r²SCAN run on ScPtAgZn, (110) slab, ≈9-Å-thick layer (remark: doubtful) finished: mean density of states in a window of roughly ±0.2 eV centred on E_F = 0.440 states/eV per atom
r²SCAN+D3(BJ) run on Hf₂VS₄Te₂ (#12), two-dimensional crystal, number of layers: 2 (remark: doubtful) finished: mean density of states in a window of roughly ±0.2 eV centred on E_F = 0.276 states/eV per atom
mBEEF run on Ca₄PtAu (101) (#123), slab thickness = 4.0 Å finished: mean density of states in a window of roughly ±0.2 eV centred on E_F = 0.697 states/eV per atom
vdW-DF-C09 run on Sr₂YCu₃O₆, (101) slab, ~11 Å thick, indexed on the ordered crystal's axes, outermost Cu replaced by Ag (remark: doubtful) finished: mean density of states in a window of roughly ±0.2 eV centred on E_F = 0.332 states/eV per atom